DFT results

Crystal & Space group & Case & Method & Average distance between La and its 6 nearest neighbours [Å] & Average distance between Sc and its 6 nearest neighbours [Å] \\
\hline
LaScAg₂O₄ & P2/c, monoclinic & (2,2) superlattice & r2SCAN & 2.414 & 2.150 \\